Computed values

With DFT-r2SCAN, we obtain for a free-standing 2.98 nm thick (001) film of TiSi2 (space group Fddd) (with a the shortest axis and c the longest, 14 atomic layers, with 5.1 N atoms/nm² adsorbed in an ordered layer on the top face) (remark: magnetic here, unlike the bulk, perhaps spuriously) a relaxed interlayer spacing (layers 1 and 2 from the top) of 2.152 Å, a relaxed interlayer spacing (layers 2 and 3 from the top) of 2.138 Å and a relaxed interlayer spacing (layers 3 and 4 from the top) of 2.129 Å.
With DFT-r2SCAN, we obtain for an unsupported (111) film with a thickness of 0.65 nm, made of Al₂Sc (space group Fd3̄m, No. 227) (atomic layers: 5, termination: Al on Sc (both surfaces), as-cut outer layer spacing: 1.64 Å) a relaxed interlayer spacing (layers 1 and 2 from the top) of 1.432 Å, a relaxed interlayer spacing (layers 2 and 3 from the top) of 0.726 Å and a relaxed interlayer spacing (layers 3 and 4 from the top) of 0.726 Å.
Calculations on an unsupported (101̄0) film with a thickness of 0.44 nm, made of Pt₂Al₃ (space group P3̄m1, No. 164) (atomic layers: 4, termination: Al on both faces) with DFT-r2SCAN yield a relaxed interlayer spacing (layers 1 and 2 from the top) of 1.146 Å, a relaxed interlayer spacing (layers 2 and 3 from the top) of 1.237 Å and a relaxed interlayer spacing (layers 3 and 4 from the top) of 1.146 Å.
With DFT-r2SCAN, we obtain for an unsupported (0001) film with a thickness of 1.31 nm, made of TaSi₂ (space group P6₂22, No. 180) (number of atomic layers N = 6) a relaxed interlayer spacing (layers 1 and 2 from the top) of 2.209 Å, a relaxed interlayer spacing (layers 2 and 3 from the top) of 2.196 Å and a relaxed interlayer spacing (layers 3 and 4 from the top) of 2.196 Å.
Calculations on an unsupported (112) film with a thickness of 0.68 nm, made of NbAs (space group I4₁md, No. 109) (asymmetric slab of 6 atomic layers, ordered H adlayer (3.2 atoms/nm²) on the Nb-terminated top surface) with DFT-r2SCAN (remark: magnetic here, unlike the bulk, perhaps spuriously) yield a relaxed interlayer spacing (layers 1 and 2 from the top) of 0.029 Å, a relaxed interlayer spacing (layers 2 and 3 from the top) of 2.069 Å and a relaxed interlayer spacing (layers 3 and 4 from the top) of 0.396 Å.